formula	symmetry	case	theory	result
Cr(BF4)2	C2/c	for T = 300 K	r2SCAN+U	median speed (heat carriers along the worst direction) 1.1 km/s; median lifetime (heat carriers along the worst direction) 2.3 ps
Ta2Ni3S8	Pbam	at 300 K	r²SCAN	median speed (heat carriers along the best direction) 2.4 km/s; median lifetime (heat carriers along the best direction) 27 ps
alpha-Na2PtO3	C2/c	at 600 K	r²SCAN	median speed (heat carriers along the worst direction) 1.7 km/s; median lifetime (heat carriers along the worst direction) 7.0 ps
lanthanum yttrium sulfide	Pnma	for T = 600 K	r²SCAN	median speed (heat carriers along the best direction) 2.2 km/s; median lifetime (heat carriers along the best direction) 2.4 ps
Mg2Al2S5	P-3m1	at 300 K	r2SCAN+rVV10	median speed (heat carriers along the best direction) 2.8 km/s; median lifetime (heat carriers along the best direction) 8.5 ps
KHg2O2I	P6222	for T = 300 K	r2SCAN+rVV10	median speed (heat carriers along the worst direction) 1.1 km/s; median lifetime (heat carriers along the worst direction) 5.4 ps
NdYb3S6	P21/m	at 300 K	r2SCAN+rVV10	median speed (heat carriers along the worst direction) 1.4 km/s; median lifetime (heat carriers along the worst direction) 24 ps
Cu(O2)F	C2221	for T = 300 K	r2SCAN+rVV10	median speed (heat carriers along the best direction) 3.9 km/s; median lifetime (heat carriers along the best direction) 5.9 ps
manganese tungsten oxide	P2/c	for T = 300 K	r2SCAN+U	median speed (heat carriers along the best direction) 2.0 km/s; median lifetime (heat carriers along the best direction) 7.4 ps
Ba2LaAlS5	Cmc21	at 300 K	r2SCAN+rVV10	median speed (heat carriers along the best direction) 1.7 km/s; median lifetime (heat carriers along the best direction) 8.5 ps
zirconium(IV) selenide	R-3m	for T = 600 K	r2SCAN+rVV10	median speed (heat carriers along the worst direction) 2.0 km/s; median lifetime (heat carriers along the worst direction) 28 ps
epsilon-VO(PO4)	Cc	at 300 K	r²SCAN	median speed (heat carriers along the best direction) 3.2 km/s; median lifetime (heat carriers along the best direction) 7.7 ps